F-decorated O vacancy near the interface of amorphous SiO2 on amorphous InGaZnO4 (interface model 2) (1.2 angstroms inside the InGaZnO4 (amorphous) from interface 1) was studied in HISS (remark: one site in one model; not checked against measurements), where its binding energy (positive if bound) relative to a free F atom (charge +1 before and after) equals 6.22 eV and its binding energy (positive if bound) relative to a free F atom (Fermi level at the CBM of amorphous InGaZnO4) equals 5.34 eV.
Al_Ga + F near the interface of amorphous Al2O3 on amorphous InGaZnO4 (0.4 angstroms inside the InGaZnO4 (amorphous) from interface 1) was studied in DFT-HSE06 (remark: one site in one model; includes a wider rearrangement of the stack; not checked against measurements), where its binding energy (positive if bound) relative to a free F atom (charge 0 before and after) equals 1.86 eV, its binding energy (positive if bound) relative to a free F atom (Fermi level at the VBM of amorphous InGaZnO4) equals 6.12 eV, its binding energy (positive if bound) relative to a free F atom (Fermi level at mid-gap of amorphous InGaZnO4) equals 3.49 eV and its binding energy (positive if bound) relative to a free F atom (Fermi level at the CBM of amorphous InGaZnO4) equals 3.59 eV.